Computed values

Within transition-state theory on r2SCAN+rVV10, (dimethylamino)trimethylsilane adsorbed on hydroxylated hexagonal La2O3(0001) (10.0 OH/nm²) (1.20 nm² cell, gas at 10 Pa) (remark: not checked against measurements; the slab has a lower form; the surface has many forms, and lower ones may exist) is found to have a log10(equilibrium coverage) of the molecularly adsorbed species at 250 °C, as a fraction of sites and with reactions neglected of -7.1.
Within PBEsol on r2SCAN geometries, the point defect Co_{Ta} in trigonal Ta2N in No. 162 (remark: not checked against measurements) is found to have a solution energy of Co relative to bulk Co and bulk Ta of 2.43 eV.